DFT results

When C on O's site in beta-Ga2O3 (C2/m) (threefold (two tetrahedral Ga neighbors) O site, charge -1, 1 unpaired electron, no free-carrier scattering, 1e20 defects/cm³) is calculated with HSE06 (partly with r2SCAN force constants) + T-matrix and Boltzmann transport (remark: the same calculation in r2SCAN missed its lab check on dopants that give free carriers; the defect's scattering is probably a little low; leaves out scattering by the defect's spin or reorientation), the mean phonon-defect scattering rate τ⁻¹ at 1.5 THz from the force-constant perturbation VK alone is 0.41 ns⁻¹, the mean phonon-defect scattering rate τ⁻¹ at 2 THz from the force-constant perturbation VK alone is 2.0 ns⁻¹, the mean phonon-defect scattering rate τ⁻¹ at 3 THz from the force-constant perturbation VK alone is 19 ns⁻¹, the mean phonon-defect scattering rate τ⁻¹ at 4 THz from the force-constant perturbation VK alone is 45 ns⁻¹ and the mean phonon-defect scattering rate τ⁻¹ at 6 THz from the force-constant perturbation VK alone is 41 ns⁻¹.